Computed values

Task: estimate the PBE0-D3(BJ) result for the gas-phase reaction BiCl2(OMe) → BiCl2 + OMe.
Answer: Bi-O distance to the leaving ligand in the reactant 2.028 Å, total Wiberg-Mayer bond order to the leaving ligand 0.80, relaxed force constant of the bond that breaks 295 N/m, Bader charge on the leaving ligand in the reactant -0.56 e and electronic dissociation energy to unrelaxed fragments 279 kJ/mol

Q: What does PBE0-D3(BJ) give for the gas-phase reaction Bi(OMe)3 → Bi(OMe)2 + OMe?
A: The Bi-O distance to the leaving ligand in the reactant is 2.053 Å, the total Wiberg-Mayer bond order to the leaving ligand is 0.74, the relaxed force constant of the bond that breaks is 268 N/m, the Bader charge on the leaving ligand in the reactant is -0.60 e and the electronic dissociation energy to unrelaxed fragments is 294 kJ/mol.